DFT results

[Zr(C$_3$H$_2$O$_4$)$_2$(H$_2$O)$_4$] dissolved in water, square antiprismatic, singlet, ligand bound by 4 carboxyl O; ligand, in any protonation state: malonate | B3LYP-D4/C-PCM with 12 explicit outer waters | average Zr–O bond distance for coordinated carboxy groups: 2.152 angstrom | average Zr–O$_w$ bond distance: 2.292 angstrom | number of solute–H···OH₂ hydrogen bonds to the outer waters: 6 | no. of H-bonds accepted from outer H₂O: 6
aqueous [Zr(C2O4)(OH)3(H2O)]⁻, octahedral, singlet, ligand bound by 2 carboxyl O; ligand, in any protonation state: oxalate | B3LYP-D4/C-PCM with 12 explicit outer waters | average Zr–O bond distance for coordinated carboxy groups: 2.221 angstrom | mean Zr–O(hydroxo) distance: 2.027 angstrom | average Zr–O$_w$ bond distance: 2.271 angstrom | number of solute–H···OH₂ hydrogen bonds to the outer waters: 5 | no. of H-bonds accepted from outer H₂O: 8
[Zr(C$_2$H$_3$O$_2$)(OH)$_3$(H$_2$O)$_2$] dissolved in water, octahedral, singlet, ligand bound by 1 carboxyl O; ligand, in any protonation state: acetate | B3LYP-D4/C-PCM with 12 explicit outer waters | average Zr–O bond distance for coordinated carboxy groups: 2.166 angstrom | mean Zr–O(hydroxo) distance: 2.014 angstrom | average Zr–O$_w$ bond distance: 2.314 angstrom | number of solute–H···OH₂ hydrogen bonds to the outer waters: 4 | no. of H-bonds accepted from outer H₂O: 6